DFT results

When Sn on C's site in W2C in P-31m (the lowest of the inequivalent sites, rich limits set by the pure elements or spontaneous vacancies, ignoring other compounds) is calculated with RPBE on r2SCAN geometries (remark: not checked against measurements), the solution energy (W-rich, Sn from bulk Sn) is 7.28 eV and the solution energy (C-rich, Sn from bulk Sn) is 7.38 eV. When silicon-site molybdenum in RuSi in Pm-3m (rich limits set by the pure elements or spontaneous vacancies, ignoring other compounds) is calculated with RPBE on r2SCAN geometries (remark: not checked against measurements), the solution energy (Ru-rich, Mo from bulk Mo) is 2.04 eV and the solution energy (Si-rich, Mo from bulk Mo) is 2.51 eV. We ran DD-PBE0 on r2SCAN geometries on an excess Ga atom in non-crystalline LaAlO3 (charge 0, mean over cells' lowest sites) (remark: not checked against measurements; a learned potential made the glass; charge or spin leaves the guest in some cells) and found that its solution energy (against a free Ga atom) is -0.29 eV. When ruthenium-site scandium in RuTi in Pm-3m is calculated with r2SCAN (remark: not checked against measurements; may not be converged with the cell's size), the solution energy (against bulk Sc and bulk Ru) is 2.88 eV. When an extra Co atom in organosilicate glass (SiCOH) with one methyl group to three Si (charge -1, Fermi level at mid-gap, mean over cells' lowest sites) is calculated with PBEsol on r2SCAN geometries (remark: not checked against measurements; the glass is a bond-switching model), the solution energy (against bulk Co) is 5.82 eV and the solution energy (against a free Co atom) is 0.00 eV. We ran PBEsol on rescaled r2SCAN geometries on interstitial chlorine in Au in Fm-3m (most stable site, Cl taken from Cl2 gas) (remark: not checked against measurements; the small cell strains the interstitial, raising its energy) and found that its solution energy (without zero-point energy) is 3.34 eV and its solution energy (with zero-point energy from r2SCAN) is 3.37 eV. When an excess V atom in non-crystalline W64B20N16 (relaxed from the largest voids, mean over sites) is calculated with PBEsol on r2SCAN geometries (remark: not checked against measurements; a learned potential made the glass), the solution energy (against bulk V) is -0.65 eV. When an excess Co atom in non-crystalline Na2Si2O5 (charge -1, Fermi level at mid-gap, mean over cells' lowest sites) is calculated with DD-PBE0 on r2SCAN geometries (remark: not checked against measurements; a learned potential made the glass), the solution energy (against a free Co atom) is 1.76 eV.